## 6-layer WS2 stacked AbA BcB AbA BcB CaC BcB from bottom to top, stacking listed bottom to top, anions in uppercase
optB86b-vdW results
remark: not checked against measurements; this method probably binds layers somewhat too strongly
interlayer binding energy (per interface): 25.14 meV/Å²

## amorphous multicomponent oxide with In, Ga and Zn cations in a mole ratio of 1:1:4, O atom (bonded to 1 In, 1 Ga and 1 Zn; 3.28 Å from the defect) at an O vacancy holding one H (charge -1; as H on metal; the missing O was bonded to 1 In and 3 Zn; nearest metals Zn at 1.7 Å, Zn at 1.9 Å, Zn at 2.0 Å, In at 2.4 Å and Zn at 3.6 Å)
r²SCAN results
remark: such values missed their lab check; a learned potential made the glass; it may ionize in a larger cell; metals trap two of the electrons, and in HSE06 such forms are almost never as stable as charge +1; includes a lasting rearrangement of the glass
quadrupole coupling C_Q of ¹⁷O: 3.96 MHz
field-gradient asymmetry η: 0.27

## the reaction Ni(CH2CHCH2)(Cp)* → Ni(CH2CHCH2)* + (Cp)* on Al-terminated NiAl(100)
rev-vdW-DF2 results
remark: this method missed its lab check
activation barrier from the adsorbed reactant: 0.18 eV
energy of the transition state relative to the gas-phase reactant: -3.51 eV

## amorphous In-Ga oxide (In:Ga = 1:2), O atom (neighbours Ga at 1.85 Å (which has 5 O), Ga at 1.94 Å (5 O), In at 2.14 Å (6 O)), defect-free, quenched sample 3, 1 eV broadening, energy scale calibrated to ZnO's measured peak
LAK with a full core hole on r2SCAN geometries results
remark: not checked against measurements; a learned potential made the glass
peak cross-section of the O K-edge absorption (1st of 3 peaks): 1.08 Mb
peak cross-section of the O K-edge absorption (2nd of 3 peaks): 0.72 Mb
peak cross-section of the O K-edge absorption (3rd of 3 peaks): 0.53 Mb

## near-interface O vacancy in HfO2/SiO2/strained Si0.5Ge0.5(001) (in-plane lattice constant of Si), 0.7 Å into the amorphous SiO2 from interface 1, the upper (001) face of Si0.5Ge0.5 against SiO2, total charge 0, reaction: Si-Si + H2O → Si-OH + H-Si
HISS + transition-state theory with a kT/h prefactor results
remark: one path at one site in one model; not checked against measurements
log10 of the zero-point-corrected forward rate per second (at 125 °C): 2.5
log10 of the zero-point-corrected forward rate per second (at 400 °C): 7.0
log10 of the zero-point-corrected reverse rate per second (at 125 °C): -16.3
log10 of the zero-point-corrected reverse rate per second (at 400 °C): -4.1

## H-transfer step from adsorbed CH3C(CH2)OH to the Pt(111) surface, CH3C(CH2)OH* → CH3C(CH2)O* + H*
RPBE//rev-vdW-DF2 results
activation barrier from the adsorbed reactant: 0.83 eV
energy of the transition state relative to the gas-phase reactant: 0.45 eV

## layer of atomic O on the N-terminated ε-TaN(10-11) surface, 4.8 O atoms per nm²
rev-vdW-DF2 results
remark: this method missed its lab check on pure metals
mean adsorption energy per O atom (O taken from gaseous H2O minus H2, negative if exothermic): -1.97 eV

## amorphous indium-zinc oxide (1:2 In:Zn), In atom (with a share of the trapped electrons; neighbours O at 2.16, 2.21, 2.24 and 2.25 Å; nearest metal Zn at 2.88 Å; 3.12 Å from the defect) at interstitial H (charge -1; as a hydroxyl; nearest metals Zn at 2.4 Å, Zn at 2.4 Å, In at 2.6 Å, In at 2.7 Å and Zn at 2.7 Å)
r2SCAN ΔSCF results
remark: not checked against measurements; a learned potential made the glass; it may ionize in a larger cell; metals trap two of the electrons, and in HSE06 such forms are almost never as stable as charge +1; includes a lasting rearrangement of the glass; without the cell's charged background, about 0.2 eV higher per unit of positive charge
core-level In 3d binding-energy shift (relative to its element's mean in the defect-free film): -0.79 eV

## reaction Al(C2H5)* + H* → Al* + C2H6* on Al/Cu-terminated θ-CuAl2(101)
RPBE//rev-vdW-DF2 results
activation barrier from the separately adsorbed reactants: 1.56 eV

## amorphous Ga-Zn oxide (Ga:Zn = 1:2), Ga atom (neighbours O at 1.82, 1.88 and 1.89 Å; H at 1.57 Å; nearest metal Zn at 3.15 Å; 1.57 Å from the defect) at interstitial H (charge -1; as H on metal; nearest metals Ga at 1.6 Å, Zn at 2.9 Å, Zn at 3.1 Å, Ga at 3.2 Å and Zn at 3.4 Å)
HSE06 on r2SCAN geometries results
remark: such values missed their lab check; a learned potential made the glass; usually not the lowest form at this charge
quadrupole coupling C_Q of ⁷¹Ga: -22.2 MHz
field-gradient asymmetry η: 0.42

## amorphous In-Ga-Zn oxide (In:Ga:Zn = 1:3:6), Ga atom (neighbours O at 1.79, 1.83, 1.89 and 1.93 Å; nearest metal Zn at 3.16 Å; 2.5 Å from the defect) at interstitial H (charge +1; as a hydroxyl; nearest metals Ga at 2.5 Å, Zn at 2.6 Å, In at 3.0 Å, Zn at 3.0 Å and Zn at 3.1 Å)
r2SCAN ΔSCF results
remark: not checked against measurements; a learned potential made the glass; without the cell's charged background, about 0.2 eV higher per unit of positive charge
core-level Ga 2p binding-energy shift (relative to its element's mean in the defect-free film): 0.44 eV

## Ta2O5 (amorphous, 4.7 surface OH per nm²), C atom (in C2H6AlO; bonded to 3 H and C) of the adsorbed product of the step O-AlEt2* + H2O → O-AlEt(OH)* + C2H6 (earlier: AlEt3 monomer binds at O-H and loses Et as C2H6), coverage 0.79 × 10¹⁴ cm⁻²
r2SCAN on r2SCAN+rVV10 geometries results
remark: one small patch, and a learned potential made the glass; the surface is metastable, as it has a lower form; the product may have lower forms
Bader charge of C (ground state): 0.07 e
Bader charge of C (with the core hole, counting its charge): -1.10 e
adsorbate's gain of Bader electrons with the core hole (which overstates the charge transfer): 0.08

## surface obtained by adding 8.5 F atoms per nm² to pristine Si(100) with tilted dimers in p(2×2) order, one impact of a neutral 25 eV Ar atom, normal incidence, impact parameter 0.78 Å to F (1.4 Å above the top) and 0.24 Å to Si (0.1 Å below the top), slab at 0 K
r2SCAN molecular dynamics results
remark: not checked against measurements; one trajectory, not a mean
number of the slab's bonds left broken (between the atoms that remain, after relaxing): 3
number of new bonds in the slab (between the atoms that remain, after relaxing): 3

## the gas-phase ligand exchange BBr3 + Al(N(CH3)2)3 → BBr2N(CH3)2 + Al(N(CH3)2)2Br
PW6B95-D3(BJ)//ωB97X-D3(BJ) results
remark: not checked against measurements
reaction enthalpy at 298 K: -161.5 kJ/mol

## gallium nitride, (Cd_Ga–V_N) defect complex, charge 0, atom: Ga with 3 N at 1.93 to 1.94 Å, 2.0 Å from the defect
HSE06 ΔSCF on r2SCAN geometries results
remark: such values missed their lab check, which had only other elements
core-level Ga 2p binding-energy shift (relative to the perfect crystal): 0.39 eV

## amorphous indium-zinc oxide (1:5 In:Zn), O atom (bonded to 1 In and 3 Zn at 1.96 to 2.10 Å), quenched, defect-free, sample ID 4
r2SCAN with semicore states results
remark: such values missed their lab check; a learned potential made the glass; the sign means little, as η is near 1
quadrupole coupling C_Q of ¹⁷O: 3.15 MHz